Computed values

Bi2AsSeCl [I-4m2] by DFT (PBEsol) -> electronic DOS in a window of about ±0.2 eV centered on the Fermi energy 0.117 states/eV per atom
Co-Ni-Cu-Al compound CoNiCu₄Al₄ [Cm, No. 8] by AM05 -> electronic DOS in a window of about ±0.2 eV centered on the Fermi energy 0.539 states/eV per atom
W-Co-Al compound W₃Co₂Al₃ [P6̄2m, No. 189], (112̄0) in-plane biaxial strain of +2.4%, no out-of-plane cell relaxation by SOGGA -> electronic DOS in a window of about ±0.2 eV centered on the Fermi energy 0.718 states/eV per atom, total energy per atom referenced to zero strain 23.91 meV atom⁻¹, average in-plane normal stress (+ tensile, − compressive) 10.88 GPa
Ta-Ag compound TaAg₂ [Immm, No. 71] by DFT (PBEsol) (remark: doubtful) -> electronic DOS in a window of about ±0.2 eV centered on the Fermi energy 0.363 states/eV per atom
niobium tetrafluoride (NbF₄) [I4/mmm, No. 139], (001) in-plane biaxial strain of +3%, no out-of-plane cell relaxation by DFT-LDA -> electronic DOS in a window of about ±0.2 eV centered on the Fermi energy 0.589 states/eV per atom, total energy per atom referenced to zero strain 24.16 meV atom⁻¹, average in-plane normal stress (+ tensile, − compressive) 9.958 GPa
ScIn₂S₄ (scandium indium sulfide) [R3̄m, No. 166] by r2SCAN+D3(BJ) -> electronic DOS in a window of about ±0.2 eV centered on the Fermi energy 0.455 states/eV per atom
Fe₂PdAl₂B₂ (iron palladium aluminum boride) [Cmmm, No. 65], (001) biaxial strain, ε = -0.8% by r2SCAN meta-GGA -> electronic DOS in a window of about ±0.2 eV centered on the Fermi energy 0.284 states/eV per atom, electron spin polarization in an energy window around E_F 10.49 %, maximum local spin moment 1.521 μB
Sn2Pb3Si3 [Amm2], +0.75% biaxial strain in the (001) plane by DFT (PBEsol) (remark: doubtful: the k-mesh, or the interpolation on it, may be too coarse) -> electronic DOS in a window of about ±0.2 eV centered on the Fermi energy 0.154 states/eV per atom
Ga3AlPSb3 [R3m], +0.5% biaxial strain in the (0001) plane by MS-B86bl -> electronic DOS in a window of about ±0.2 eV centered on the Fermi energy 0.036 states/eV per atom
Pd-Fe-Co-Ni compound PdFe₂CoNi [P4mm, No. 99] by r2SCAN meta-GGA -> electronic DOS in a window of about ±0.2 eV centered on the Fermi energy 0.652 states/eV per atom, electron spin polarization in an energy window around E_F -57.18 %, maximum local spin moment 3.197 μB
HfRhCuZn [I-4m2] by DFT (PBEsol) -> electronic DOS in a window of about ±0.2 eV centered on the Fermi energy 0.412 states/eV per atom, mean Fermi velocity ⟨v_F⟩ 2.474 10⁵ m/s
Y₂GaAl₄Si (yttrium gallium aluminum silicide) [Amm2, No. 38] by vdW-DF-C09 -> electronic DOS in a window of about ±0.2 eV centered on the Fermi energy 0.246 states/eV per atom
Ru-Rh-Co-Al compound RuRh₂CoAl₄ [R3̄m, No. 166] by DFT (PBEsol) -> electronic DOS in a window of about ±0.2 eV centered on the Fermi energy 0.192 states/eV per atom
Li-Pt compound LiPt₂ [Fd3̄m, No. 227] by r2SCAN meta-GGA (remark: doubtful) -> electronic DOS in a window of about ±0.2 eV centered on the Fermi energy 0.367 states/eV per atom
Sc-Rh-Au compound Sc₅RhAu₄ [P4/mmm, No. 123] by vdW-DF-C09 -> electronic DOS in a window of about ±0.2 eV centered on the Fermi energy 0.735 states/eV per atom
Pd-Au-Ag-In compound Pd₂Au₃AgIn₃ [P6̄2m, No. 189], 10 GPa by MVS -> electronic DOS in a window of about ±0.2 eV centered on the Fermi energy 0.269 states/eV per atom
Co-Ni-Ag-Al compound Co₂NiAgAl₄ [Pmm2, No. 25] by r2SCAN meta-GGA -> electronic DOS in a window of about ±0.2 eV centered on the Fermi energy 0.340 states/eV per atom, electron spin polarization in an energy window around E_F -14.84 %, maximum local spin moment 1.034 μB
Mo-Ir compound MoIr [R3̄m, No. 166] by TPSS -> electronic DOS in a window of about ±0.2 eV centered on the Fermi energy 0.821 states/eV per atom, mean Fermi velocity ⟨v_F⟩ 6.277 10⁵ m/s
Cr2GaC MAX phase [P63/mmc], +2% uniaxial strain along [0001] by DFT (PBEsol) -> electronic DOS in a window of about ±0.2 eV centered on the Fermi energy 0.813 states/eV per atom, total energy per atom referenced to zero strain 3.672 meV atom⁻¹, axial stress under uniaxial loading (tensile positive) 5.562 GPa
VMnCoGe (vanadium manganese cobalt germanide) [P4mm, No. 99] by BLYP+SOC -> electronic DOS in a window of about ±0.2 eV centered on the Fermi energy 0.833 states/eV per atom
Hf-Rh-Al compound HfRh₂Al₅ [Cm, No. 8] by HSE06 hybrid DFT -> electronic DOS in a window of about ±0.2 eV centered on the Fermi energy 0.348 states/eV per atom
Rh-Ni compound Rh₅Ni₃ [I4̄m2, No. 119], cell parameters taken from Co₅Ni₃ by r2SCAN-L -> electronic DOS in a window of about ±0.2 eV centered on the Fermi energy 1.568 states/eV per atom
LaRhSi2 [Cmcm] by r2SCAN meta-GGA -> electronic DOS in a window of about ±0.2 eV centered on the Fermi energy 0.508 states/eV per atom
Sn4GeSiC2 [Pm] by SCAN -> electronic DOS in a window of about ±0.2 eV centered on the Fermi energy 0.194 states/eV per atom